Formula  Case  Method  Remark  Quadrupole coupling C_Q of ¹⁷O [MHz]
InGaZnO4 in the amorphous phase  O atom (bonded to 2 In, 1 Ga and 1 Zn at 1.87 to 2.37 Å), defect-free, quenched sample 4  HSE06 on r2SCAN geometries  such values missed their lab check; a learned potential made the glass  2.54